Calculations on Mg8RhIr2 [Immm] with r2SCAN meta-GGA yield a states at the Fermi level per eV per atom of its element (Rh 4d) of 0.42 and a states at the Fermi level per eV per atom of its element (Ir 5d) of 0.42.